When Y3Rh2AuZn3 (P-62m) is calculated with r2SCAN meta-GGA, the unscreened plasma energy of the conduction electrons is 3.58 eV, the smallest principal value of unscreened ħω_p is 2.84 eV, the lowest-energy plasmon is 12.64 eV, the plasmonic FOM (−Re ε/Im ε) at 633 nm is 0.19, the opaque-surface solar absorptance α<sub>sol</sub> is 37 % and the luminous transmittance T<sub>lum</sub> for a 10 nm thin film is 27 %.

We ran r2SCAN meta-GGA on Ba<sub>2</sub>Pt<sub>3</sub>AuIn<sub>4</sub> (P-4m2) and found that its unscreened plasma energy of the conduction electrons is 4.02 eV, its smallest principal value of unscreened ħω_p is 3.08 eV, its lowest-energy plasmon is 10.25 eV, its plasmonic FOM (−Re ε/Im ε) at 633 nm is 0.54, its opaque-surface solar absorptance α<sub>sol</sub> is 37 % and its luminous transmittance T<sub>lum</sub> for a 10 nm thin film is 33 %.

When Ti2Ir5Pt (Pbam) is calculated with r2SCAN meta-GGA, the unscreened plasma energy of the conduction electrons is 4.65 eV, the smallest principal value of unscreened ħω_p is 4.22 eV, the opaque-surface solar absorptance α<sub>sol</sub> is 38 %, the luminous transmittance T<sub>lum</sub> for a 10 nm thin film is 8 %, the hyperbolic window width is 0.00 eV and the mean interband ε″ (800–2500 nm) is 36.

When Li<sub>2</sub>Au (Pnma) is calculated with r2SCAN meta-GGA, the unscreened plasma energy of the conduction electrons is 5.06 eV, the smallest principal value of unscreened ħω_p is 4.46 eV, the lowest-energy plasmon is 8.15 eV, the plasmonic FOM (−Re ε/Im ε) at 633 nm is 1.4, the opaque-surface solar absorptance α<sub>sol</sub> is 28 % and the luminous transmittance T<sub>lum</sub> for a 10 nm thin film is 43 %.

We ran r2SCAN meta-GGA on Fe2Pd2Pt (Immm) and found that its unscreened plasma energy of the conduction electrons is 6.05 eV, its smallest principal value of unscreened ħω_p is 5.23 eV, its opaque-surface solar absorptance α<sub>sol</sub> is 36 %, its luminous transmittance T<sub>lum</sub> for a 10 nm thin film is 15 %, its hyperbolic window width is 0.00 eV and its mean interband ε″ (800–2500 nm) is 28.

We ran r2SCAN meta-GGA on BiNbSe<sub>2</sub> (R-3m) and found that its unscreened plasma energy of the conduction electrons is 4.83 eV, its smallest principal value of unscreened ħω_p is 2.64 eV, its lowest-energy plasmon is 7.58 eV, its plasmonic FOM (−Re ε/Im ε) at 633 nm is 0.51, its opaque-surface solar absorptance α<sub>sol</sub> is 37 % and its luminous transmittance T<sub>lum</sub> for a 10 nm thin film is 39 %.

When Ta<sub>2</sub>Pd<sub>9</sub>Al (P4/mmm) is calculated with r2SCAN meta-GGA, the unscreened plasma energy of the conduction electrons is 2.59 eV, the smallest principal value of unscreened ħω_p is 2.04 eV, the lowest-energy plasmon is 21.21 eV, the opaque-surface solar absorptance α<sub>sol</sub> is 42 %, the luminous transmittance T<sub>lum</sub> for a 10 nm thin film is 10 % and the hyperbolic window width is 0.00 eV.

We ran r2SCAN meta-GGA on MgNiIr<sub>2</sub> (Cm) and found that its unscreened plasma energy of the conduction electrons is 4.46 eV, its smallest principal value of unscreened ħω_p is 3.32 eV, its plasmonic FOM (−Re ε/Im ε) at 633 nm is 0.24, its opaque-surface solar absorptance α<sub>sol</sub> is 34 %, its luminous transmittance T<sub>lum</sub> for a 10 nm thin film is 18 % and its hyperbolic window width is 0.00 eV.

When TaPdAl<sub>2</sub> (P4/mmm) is calculated with r2SCAN meta-GGA, the unscreened plasma energy of the conduction electrons is 4.64 eV, the smallest principal value of unscreened ħω_p is 4.42 eV, the lowest-energy plasmon is 17.74 eV, the opaque-surface solar absorptance α<sub>sol</sub> is 43 %, the luminous transmittance T<sub>lum</sub> for a 10 nm thin film is 22 % and the hyperbolic window width is 0.00 eV.

We ran r2SCAN meta-GGA on NaMo<sub>6</sub>Se<sub>8</sub> (R-3) and found that its unscreened plasma energy of the conduction electrons is 1.37 eV, its smallest principal value of unscreened ħω_p is 1.10 eV, its lowest-energy plasmon is 21.29 eV, its opaque-surface solar absorptance α<sub>sol</sub> is 64 %, its luminous transmittance T<sub>lum</sub> for a 10 nm thin film is 35 % and its hyperbolic window width is 0.00 eV.

When Er<sub>2</sub>Mg (I4/mmm) is calculated with r2SCAN meta-GGA, the unscreened plasma energy of the conduction electrons is 3.02 eV, the smallest principal value of unscreened ħω_p is 2.79 eV, the lowest-energy plasmon is 12.35 eV, the opaque-surface solar absorptance α<sub>sol</sub> is 42 %, the luminous transmittance T<sub>lum</sub> for a 10 nm thin film is 24 % and the hyperbolic window width is 0.00 eV.

We ran r2SCAN meta-GGA on Lu2Ni3B6 (Cmmm) and found that its unscreened plasma energy of the conduction electrons is 3.42 eV, its smallest principal value of unscreened ħω_p is 2.79 eV, its lowest-energy plasmon is 19.53 eV, its plasmonic FOM (−Re ε/Im ε) at 633 nm is 0.24, its opaque-surface solar absorptance α<sub>sol</sub> is 43 % and its luminous transmittance T<sub>lum</sub> for a 10 nm thin film is 28 %.

When Pd2Pt3In2 (C2/m) is calculated with r2SCAN meta-GGA, the unscreened plasma energy of the conduction electrons is 5.31 eV, the smallest principal value of unscreened ħω_p is 4.51 eV, the plasmonic FOM (−Re ε/Im ε) at 633 nm is 0.39, the opaque-surface solar absorptance α<sub>sol</sub> is 36 %, the luminous transmittance T<sub>lum</sub> for a 10 nm thin film is 28 % and the hyperbolic window width is 0.00 eV.

We ran r2SCAN meta-GGA on LaPtSi<sub>2</sub> (Cmcm) and found that its unscreened plasma energy of the conduction electrons is 4.55 eV, its smallest principal value of unscreened ħω_p is 3.35 eV, its lowest-energy plasmon is 15.60 eV, its opaque-surface solar absorptance α<sub>sol</sub> is 45 %, its luminous transmittance T<sub>lum</sub> for a 10 nm thin film is 30 % and its hyperbolic window width is 0.00 eV.

When La<sub>2</sub>Zn<sub>3</sub>Sn<sub>3</sub> (Pmmm) is calculated with r2SCAN meta-GGA, the unscreened plasma energy of the conduction electrons is 4.93 eV, the smallest principal value of unscreened ħω_p is 4.44 eV, the lowest-energy plasmon is 13.10 eV, the plasmonic FOM (−Re ε/Im ε) at 633 nm is 0.62, the opaque-surface solar absorptance α<sub>sol</sub> is 30 % and the luminous transmittance T<sub>lum</sub> for a 10 nm thin film is 22 %.

When Ti<sub>2</sub>IrAl<sub>3</sub> (P6<sub>3</sub>/mmc) is calculated with r2SCAN meta-GGA, the unscreened plasma energy of the conduction electrons is 2.56 eV, the smallest principal value of unscreened ħω_p is 2.25 eV, the lowest-energy plasmon is 18.69 eV, the plasmonic FOM (−Re ε/Im ε) at 633 nm is 0.06, the opaque-surface solar absorptance α<sub>sol</sub> is 44 % and the luminous transmittance T<sub>lum</sub> for a 10 nm thin film is 23 %.

When ScW<sub>2</sub> (Fd-3m) is calculated with r2SCAN meta-GGA, the unscreened plasma energy of the conduction electrons is 5.25 eV, the lowest-energy plasmon is 19.11 eV, the opaque-surface solar absorptance α<sub>sol</sub> is 37 %, the luminous transmittance T<sub>lum</sub> for a 10 nm thin film is 13 % and the mean interband ε″ (800–2500 nm) is 42.

We ran r2SCAN meta-GGA on Heusler Cu<sub>2</sub>TiAl and found that its unscreened plasma energy of the conduction electrons is 4.84 eV, its lowest-energy plasmon is 15.44 eV, its interband absorption edge is 0.33 eV, its opaque-surface solar absorptance α<sub>sol</sub> is 51 %, its luminous transmittance T<sub>lum</sub> for a 10 nm thin film is 40 % and its mean interband ε″ (800–2500 nm) is 17.

When CaPtAl<sub>2</sub> (Cmcm) is calculated with r2SCAN meta-GGA, the unscreened plasma energy of the conduction electrons is 4.74 eV, the smallest principal value of unscreened ħω_p is 3.71 eV, the lowest-energy plasmon is 14.61 eV, the plasmonic FOM (−Re ε/Im ε) at 633 nm is 0.40, the opaque-surface solar absorptance α<sub>sol</sub> is 41 % and the luminous transmittance T<sub>lum</sub> for a 10 nm thin film is 38 %.

When Mg<sub>3</sub>PtIn<sub>3</sub> (P6<sub>3</sub>/mmc) is calculated with r2SCAN meta-GGA, the unscreened plasma energy of the conduction electrons is 5.75 eV, the smallest principal value of unscreened ħω_p is 5.29 eV, the lowest-energy plasmon is 11.97 eV, the plasmonic FOM (−Re ε/Im ε) at 633 nm is 0.61, the opaque-surface solar absorptance α<sub>sol</sub> is 25 % and the luminous transmittance T<sub>lum</sub> for a 10 nm thin film is 15 %.

When Sr<sub>3</sub>Ca<sub>12</sub>Al (P4/mmm) is calculated with r2SCAN meta-GGA, the unscreened plasma energy of the conduction electrons is 2.51 eV, the smallest principal value of unscreened ħω_p is 2.19 eV, the lowest-energy plasmon is 4.39 eV, the width of the transparency window above the plasmon is 0.00 eV, the plasmonic FOM (−Re ε/Im ε) at 633 nm is 1.7 and the opaque-surface solar absorptance α<sub>sol</sub> is 29 %.

We ran r2SCAN meta-GGA on MgRu<sub>3</sub>Si<sub>2</sub> (P4/mmm) and found that its unscreened plasma energy of the conduction electrons is 6.25 eV, its smallest principal value of unscreened ħω_p is 4.52 eV, its opaque-surface solar absorptance α<sub>sol</sub> is 42 %, its luminous transmittance T<sub>lum</sub> for a 10 nm thin film is 39 % and its mean interband ε″ (800–2500 nm) is 15.

We ran r2SCAN meta-GGA on Zr2CuAl (P4/mmm) and found that its unscreened plasma energy of the conduction electrons is 4.03 eV, its smallest principal value of unscreened ħω_p is 3.19 eV, its lowest-energy plasmon is 15.49 eV, its plasmonic FOM (−Re ε/Im ε) at 633 nm is 0.30, its opaque-surface solar absorptance α<sub>sol</sub> is 40 % and its luminous transmittance T<sub>lum</sub> for a 10 nm thin film is 26 %.

When Ca<sub>2</sub>RhCu (Amm2) is calculated with r2SCAN meta-GGA, the unscreened plasma energy of the conduction electrons is 2.34 eV, the smallest principal value of unscreened ħω_p is 2.16 eV, the lowest-energy plasmon is 8.84 eV, the plasmonic FOM (−Re ε/Im ε) at 633 nm is 0.21, the opaque-surface solar absorptance α<sub>sol</sub> is 45 % and the luminous transmittance T<sub>lum</sub> for a 10 nm thin film is 33 %.